{"compound": "(010) ZnMgTe2 surface", "space_group": "#33", "system": "slab thickness = 4.4 Å", "method": "r²SCAN+D3(BJ)-ATM", "surface energy [J/m2]": 0.36}
{"compound": "(010) Nb3Ti2N5 surface", "space_group": "#12", "system": "slab thickness = 6.5 Å", "method": "DFT-HSE06", "remark": "doubtful: it includes the strain energy of another functional's geometry", "surface energy [J/m2]": 1.45}
{"compound": "ScVO3", "space_group": "Pnma", "system": "(001) surface, 5.0 Å film", "method": "r²SCAN+rVV10", "surface energy [J/m2]": 1.88}
{"compound": "(10-10) Al4AgYGe2 surface", "space_group": "#166", "system": "slab thickness = 4.9 Å", "method": "DFT-r2SCAN", "surface energy [J/m2]": 1.18}
{"compound": "AlB2P2As", "space_group": "I-4m2", "system": "(100) surface, 5.2 Å film", "method": "PET-OMAD-S+D3(BJ) (machine-learned potential)", "remark": "doubtful: the cell's symmetry or starting geometry may have kept it from a lower structure", "surface energy [J/m2]": 1.65}
{"compound": "CoPdCuSn", "space_group": "P3m1", "system": "(11-20) surface, 3.9 Å film", "method": "MACE-MPA-0 (machine-learned potential)", "surface energy [J/m2]": 0.96}
{"compound": "(110) iron tetranitride surface", "space_group": "#2", "system": "slab thickness = 5.3 Å", "method": "MACE-MPA-0 (machine-learned potential)", "surface energy [J/m2]": 1.43}
{"compound": "(001) CrThS3 surface", "space_group": "#62", "system": "slab thickness = 5.8 Å", "method": "SevenNet-0 (machine-learned potential)", "remark": "not the ground state", "surface energy [J/m2]": 0.44}
{"compound": "(001) Pb2SrF6 surface", "space_group": "#71", "system": "slab thickness = 12.4 Å", "method": "DFT-r2SCAN", "surface energy [J/m2]": 0.33}
{"compound": "(100) Al3IrLa surface", "space_group": "#107", "system": "slab thickness = 4.3 Å", "method": "r²SCAN+D3(BJ)", "surface energy [J/m2]": 1.55}
{"compound": "(101) AlAu2La2 surface", "space_group": "#127", "system": "slab thickness = 10.8 Å", "method": "SevenNet-l3i5 (machine-learned potential)", "surface energy [J/m2]": 0.64}
{"compound": "(100) PdVNb6 surface", "space_group": "#139", "system": "slab thickness = 11.4 Å", "method": "DFT-PBEsol", "surface energy [J/m2]": 2.36}
{"compound": "Nb5Ru6Pd", "space_group": "Immm", "system": "(001) surface, 6.4 Å film", "method": "DFT-PBEsol", "surface energy [J/m2]": 2.81}
{"compound": "(11-20) SnPd4Sc2Mg surface", "space_group": "#166", "system": "slab thickness = 6.8 Å", "method": "vdW-DF2", "remark": "doubtful: it includes the strain energy of another functional's geometry", "surface energy [J/m2]": 0.85}
{"compound": "(100) PdNb2 surface", "space_group": "#69", "system": "slab thickness = 7.2 Å", "method": "HISS+SOC", "remark": "doubtful: it includes the strain energy of another functional's geometry", "surface energy [J/m2]": 2.48}
{"compound": "(110) GaInLa2 surface", "space_group": "#123", "system": "slab thickness = 10.7 Å", "method": "r²SCAN+rVV10+SOC", "surface energy [J/m2]": 1.01}